Formula, Symmetry, System, Functional, Result
Zn3Mg, P63/mmc, on the lattice of Zn3Al, PBEsol, resistivity from phonons at 300 K (in the basal plane) 8.692 μΩ cm; resistivity from phonons at 300 K (along c) 7.471 μΩ cm; electron-phonon coupling constant λ 0.467; electrons' mean free path at 300 K 11.56 nm
Al4PAsSb2, #156, -, AM05, volume 25.4 Å³/atom
BaSrCa2S4, Cmmm, -, PBEsol, mean electronic relative permittivity 5.100; long-wavelength refractive index (mean over directions) 2.258
4H-Ge, P63/mmc, +1.2% biaxial strain in the (11-20) plane, GFN1-xTB (tight binding), "energy relative to the unstrained cell 2.715 meV/atom; mean in-plane stress, positive in tension 1.500 GPa"
Cd2PtAg, P4/mmm, on the lattice of Mg2PtAg, r2SCAN, mean distance to the nearest neighbour 2.790 Å; mean distance from the Cd site to its 13 nearest neighbours 2.940 Å
La2GaTe, #63, -, PBEsol, density of states within about 0.2 eV of the Fermi level 0.804 states/eV per atom; shear modulus (Hill average) 28.10 GPa; Young's modulus (Hill average) 72.23 GPa; Poisson's ratio (Hill average) 0.285; longitudinal speed of sound in a polycrystal 3.780 km/s; transverse speed of sound in a polycrystal 2.072 km/s
Ni3Ag2Bi, P-6m2, -, SevenNet-0 (machine-learned potential), formation energy 0.22 eV/atom
CaRh3GaGe, #187, -, HISS+SOC, computed band gap 0.00 eV